Calculated properties

GaN(0001), with OH on three in four of the top Ga atoms and H2O on the rest, Mo atom (in F6Mo; bonded to 6 F, and to O of the surface) of reacted MoF6 (turned into F6MoO (with O from the slab, on Ga)), coverage 0.95 per nm² | HSE06 ΔSCF on r2SCAN+rVV10 geometries (remark: not checked against measurements; the slab has an unscreened polarization field; the surface is metastable, as it has a lower form; other products may be lower; less sure, as electrons probably drifted into a level that the hole pulls down; less sure for a transition metal in a compound) | ΔBE(Mo 3d5/2) vs. gas-phase MoF6 (reference Mo bonded to 6 F) -4.53 eV
bare m-ZrO2(001) surface, Mo atom (in ClMoO2; bonded to 2 O and Cl, and to 2 O of the surface) of reacted MoO2Cl2 (split into ClMoO2 (on O and Zr) and Cl (on Zr)), 0.93 nm⁻² coverage | r2SCAN ΔSCF on r2SCAN+rVV10 geometries (remark: not checked against measurements; the surface is metastable, as it has a lower form; other products may be lower; less sure, as electrons probably drifted into a level that the hole pulls down; less sure for a transition metal in a compound) | ΔBE(Mo 3d5/2) vs. Mo bonded to 2 O and 2 Cl in MoO2Cl2(g) -1.30 eV | final-state (relaxation) contribution to the Mo 3d5/2 binding-energy shift vs Mo bound to 2 O and 2 Cl in gaseous MoO2Cl2 -1.97 eV